Computed values

At the HSE06 level, a (010)-oriented Au3Ag4 surface (#71) (10.2 Å film) shows an electronic density of states near the Fermi level (within about 0.2 eV) of 0.236 states/eV per atom.
According to HSE06, Sb substituting for Bi in BaMn2Bi2 (I4/mmm) (1 in 10) (remark: not the ground state) has a total spin moment m_s of the cell of 49.24 μB and a maximum local spin moment of 4.485 μB.
According to PBEsol+D3, the (001) surface of CsHg2GaTe4 (I222) (4.7 Å film) has a VBM depth below vacuum of 5.13 eV.
At the vdW-DF3-opt2 level, a (100)-oriented Cd2HgS2Se surface (#36) (12.6 Å film) (remark: doubtful: it includes the strain energy of another functional's geometry) shows a γ_surf of 0.45 J/m2.
According to PET-OMat-S (machine-learned potential), MgPdAg4Au2 (#69) has an E_mix (ref. MgPdAu6 and MgPdAg6, both I4/mmm) of -3.698 meV atom⁻¹.
At the rev-vdW-DF2 level, Bi substituting for Se (site 1 of 4) in 6R-TaSe2 (R3m) (1 in 16) (remark: doubtful: it includes the strain energy of another functional's geometry) shows a substitutional energy of 1.86 eV.
According to PBEsol, a (010)-oriented Be2ZnSe3 surface (#9) (11.3 Å film) has a CBM depth below vacuum of 3.41 eV.
According to LDA, SrCaYAgSe4 (#10) (remark: doubtful: it includes the strain energy of another functional's geometry) has an E_mix (ref. Ca2YAgSe4 and Sr2YAgSe4, both P2/m) of -6.421 meV atom⁻¹.
According to PBEsol, a (010)-oriented ordered In0.8Al0.2N surface (#8) (5.1 Å film) has a VBM depth below vacuum of 5.12 eV.
At the r²SCAN level, Zr substituting for Ta in A15 Ta3Au (Pm-3n) (1 in 24) (remark: doubtful: the average over energy may be far from the value at the Fermi level itself, and can even change the other way) shows an electronic density of states near the Fermi level (within about 0.4 eV) of 1.050 states/eV per atom.
At the r²SCAN level, Sn2TeSeO10 (#5) shows a median optical transition energy of 8.636 eV and an E_mix (ref. SnSeO5 and SnTeO5, both C2/c) of 7.277 meV atom⁻¹.
At the GAM level, CaO2 (#71) shows a G_Hill of 41.63 GPa, a VRH-averaged elastic modulus E of 108.1 GPa, a polycrystalline Poisson's ratio ν (Hill average) of 0.298, an isotropic aggregate V_P of 6.940 km/s, a transverse sound velocity v_t of the polycrystalline aggregate of 3.720 km/s and a Debye temperature derived from elastic moduli of 522.5 K.